{"formula": "ScMgTi", "sg": "P4/nmm", "xc": "DFT (r2SCAN)", "field gradient Vzz (Sc) [×10²¹ V/m²]": -0.31, "field gradient's asymmetry (Sc)": 0.89, "quadrupole coupling size (Sc) [MHz]": 1.63, "highest NQR line (Sc) [MHz]": 0.320, "field gradient Vzz (Mg) [×10²¹ V/m²]": 0.02, "field gradient Vzz (Ti) [×10²¹ V/m²]": -0.36}